First-principles data

Calculations on La2Mg4RuPd (Amm2) with r2SCAN yield an electrons per atom (filled shells, La 5d) of 2.6, a band centre from the Fermi level (filled shells, La 5d) of -1.85 eV, an electrons per atom (filled shells, La 4f) of 0.2, a band centre from the Fermi level (filled shells, La 4f) of -1.50 eV, an electrons per atom (filled shells, Ru 4d) of 7.8 and a band centre from the Fermi level (filled shells, Ru 4d) of -1.87 eV.
Calculations on LiAc2RuO6 (C2/m) with r2SCAN yield an electrons per atom (filled shells, O 2p) of 4.8 and a band centre from the valence band top (filled shells, O 2p) of -2.62 eV.
With r2SCAN, we obtain for TiCoIrZn (F-43m) an electrons per atom (filled shells, Ti 3d) of 2.9, a band centre from the Fermi level (filled shells, Ti 3d) of -2.47 eV, an electrons per atom (filled shells, Co 3d) of 7.9, a band centre from the Fermi level (filled shells, Co 3d) of -1.81 eV, an electrons per atom (filled shells, Ir 5d) of 8.2 and a band centre from the Fermi level (filled shells, Ir 5d) of -3.12 eV.
Calculations on Ca2AlTiO6 (P21/c) with r2SCAN yield an electrons per atom (filled shells, Al 3p) of 0.6, a band centre from the Fermi level (filled shells, Al 3p) of -3.77 eV, an electrons per atom (filled shells, Ti 3d) of 2.0, a band centre from the Fermi level (filled shells, Ti 3d) of -3.18 eV, an electrons per atom (filled shells, O 2p) of 5.1 and a band centre from the Fermi level (filled shells, O 2p) of -2.15 eV.
With r2SCAN, we obtain for Ag2Ga3Al6 (R-3m) an electrons per atom (filled shells, Ag 4d) of 9.8, a band centre from the Fermi level (filled shells, Ag 4d) of -5.82 eV, an electrons per atom (filled shells, Ga 4s) of 1.2, a band centre from the Fermi level (filled shells, Ga 4s) of -5.61 eV, an electrons per atom (filled shells, Ga 4p) of 2.0 and a band centre from the Fermi level (filled shells, Ga 4p) of -4.51 eV.
Calculations on Ag3PtRh3O8 (C2/m) with r2SCAN yield an electrons per atom (filled shells, Ag 4d) of 9.7, a band centre from the valence band top (filled shells, Ag 4d) of -3.72 eV, an electrons per atom (filled shells, Pt 5d) of 7.7, a band centre from the valence band top (filled shells, Pt 5d) of -4.33 eV, an electrons per atom (filled shells, Rh 4d) of 7.3 and a band centre from the valence band top (filled shells, Rh 4d) of -2.37 eV.
With r2SCAN, we obtain for Rh4Zn3Si (R-3m) an electrons per atom (filled shells, Rh 4d) of 8.6, a band centre from the Fermi level (filled shells, Rh 4d) of -2.53 eV, an electrons per atom (filled shells, Zn 3d) of 10, a band centre from the Fermi level (filled shells, Zn 3d) of -7.10 eV, an electrons per atom (filled shells, Si 3p) of 2.8 and a band centre from the Fermi level (filled shells, Si 3p) of -4.60 eV.
With r2SCAN, we obtain for Na2NiRh2Se6 (C2/m) an electrons per atom (filled shells, Ni 3d) of 8.5, a band centre from the valence band top (filled shells, Ni 3d) of -2.48 eV, an electrons per atom (filled shells, Rh 4d) of 7.9, a band centre from the valence band top (filled shells, Rh 4d) of -2.25 eV, an electrons per atom (filled shells, Se 4p) of 4.5 and a band centre from the valence band top (filled shells, Se 4p) of -2.96 eV.
Calculations on Ag2ZrIn (P4mm) with r2SCAN yield an electrons per atom (filled shells, In 5p) of 2.4 and a band centre from the Fermi level (filled shells, In 5p) of -3.15 eV.
With r2SCAN+U, we obtain for CoMnAsO6 (C2/c) an electrons per atom (filled shells, Co 3d) of 6.8, a band centre from the valence band top (filled shells, Co 3d) of -4.85 eV, an electrons per atom (filled shells, Mn 3d) of 4.8, a band centre from the valence band top (filled shells, Mn 3d) of -3.91 eV, an electrons per atom (filled shells, As 4s) of 0.6 and a band centre from the valence band top (filled shells, As 4s) of -9.52 eV.
Calculations on Ca3Rh4Si4 (I-43m) with r2SCAN yield an electrons per atom (filled shells, Rh 4d) of 8.5, a band centre from the Fermi level (filled shells, Rh 4d) of -3.23 eV, an electrons per atom (filled shells, Si 3p) of 3.0 and a band centre from the Fermi level (filled shells, Si 3p) of -3.37 eV.
Calculations on alpha-tin(II) pyrophosphate (P21/c) with r2SCAN yield an electrons per atom (filled shells, Sn 5s) of 1.7, a band centre from the valence band top (filled shells, Sn 5s) of -3.47 eV, an electrons per atom (filled shells, Sn 5p) of 1.0, a band centre from the valence band top (filled shells, Sn 5p) of -3.86 eV, an electrons per atom (filled shells, P 3p) of 1.0 and a band centre from the valence band top (filled shells, P 3p) of -6.34 eV.
With r2SCAN, we obtain for erbium trialuminide (Pm-3m) an electrons per atom (filled shells, Er 5d) of 2.8, a band centre from the Fermi level (filled shells, Er 5d) of -2.58 eV, an electrons per atom (filled shells, Al 3p) of 2.0 and a band centre from the Fermi level (filled shells, Al 3p) of -3.36 eV.
Calculations on Cs2LiTlBi2 (Ibam) with r2SCAN+rVV10 yield an electrons per atom (filled shells, Cs 5p) of 5.9, a band centre from the Fermi level (filled shells, Cs 5p) of -9.74 eV, an electrons per atom (filled shells, Tl 6s) of 1.4, a band centre from the Fermi level (filled shells, Tl 6s) of -6.24 eV, an electrons per atom (filled shells, Tl 6p) of 1.8 and an electrons per atom (filled shells, Bi 6s) of 1.7.
With r2SCAN, we obtain for La2MgSnC (P4/mmm) an electrons per atom (filled shells, La 5d) of 2.1, an electrons per atom (filled shells, La 4f) of 0.2, a band centre from the Fermi level (filled shells, La 4f) of -1.26 eV, an electrons per atom (filled shells, Sn 5s) of 1.4, a band centre from the Fermi level (filled shells, Sn 5s) of -6.87 eV and an electrons per atom (filled shells, Sn 5p) of 3.2.
Calculations on La2Pd4ZnAl3 (P-4m2) with r2SCAN yield an electrons per atom (filled shells, Zn 3d) of 10, a band centre from the Fermi level (filled shells, Zn 3d) of -7.38 eV, an electrons per atom (filled shells, Al 3p) of 2.1 and a band centre from the Fermi level (filled shells, Al 3p) of -2.57 eV.
With r2SCAN, we obtain for Pd4AlGe (Pmc21) an electrons per atom (filled shells, Ge 4p) of 2.7 and a band centre from the Fermi level (filled shells, Ge 4p) of -4.28 eV.
Calculations on TiRh4Al5 (P4/mmm) with r2SCAN yield an electrons per atom (filled shells, Ti 3d) of 3.0, a band centre from the Fermi level (filled shells, Ti 3d) of -1.30 eV, an electrons per atom (filled shells, Rh 4d) of 8.5, a band centre from the Fermi level (filled shells, Rh 4d) of -3.44 eV, an electrons per atom (filled shells, Al 3p) of 2.1 and a band centre from the Fermi level (filled shells, Al 3p) of -4.32 eV.
With r2SCAN, we obtain for Ca2Pt4Ge3Si (P-4m2) an electrons per atom (filled shells, Si 3p) of 3.0 and a band centre from the Fermi level (filled shells, Si 3p) of -3.94 eV.
With r2SCAN, we obtain for NiAsS (P21/c) an electrons per atom (filled shells, Ni 3d) of 8.7, a band centre from the Fermi level (filled shells, Ni 3d) of -2.78 eV, an electrons per atom (filled shells, As 4s) of 1.8, a band centre from the Fermi level (filled shells, As 4s) of -11.33 eV, an electrons per atom (filled shells, As 4p) of 3.3 and a band centre from the Fermi level (filled shells, As 4p) of -4.33 eV.
With r2SCAN, we obtain for ScPdAu (Cmcm) an electrons per atom (filled shells, Sc 3d) of 1.8, a band centre from the Fermi level (filled shells, Sc 3d) of -2.76 eV, an electrons per atom (filled shells, Pd 4d) of 9.4, a band centre from the Fermi level (filled shells, Pd 4d) of -2.83 eV, an electrons per atom (filled shells, Au 5d) of 9.6 and a band centre from the Fermi level (filled shells, Au 5d) of -5.42 eV.
Calculations on Ba3La2MoO9 (P-3m1) with r2SCAN yield an electrons per atom (filled shells, Ba 5p) of 5.9, a band centre from the valence band top (filled shells, Ba 5p) of -11.67 eV, an electrons per atom (filled shells, La 5d) of 1.4, a band centre from the valence band top (filled shells, La 5d) of -2.08 eV, an electrons per atom (filled shells, La 4f) of 0.3 and a band centre from the valence band top (filled shells, La 4f) of -0.90 eV.
With r2SCAN, we obtain for La4Mn3RuSi4 (P-4m2) an electrons per atom (filled shells, La 5d) of 2.3, a band centre from the Fermi level (filled shells, La 5d) of -1.98 eV, an electrons per atom (filled shells, La 4f) of 0.2, a band centre from the Fermi level (filled shells, La 4f) of -1.62 eV, an electrons per atom (filled shells, Mn 3d) of 5.6 and a band centre from the Fermi level (filled shells, Mn 3d) of -3.12 eV.
Calculations on EuNpP2 (R-3m) with r2SCAN yield an electrons per atom (filled shells, P 3p) of 3.7 and a band centre from the Fermi level (filled shells, P 3p) of -1.86 eV.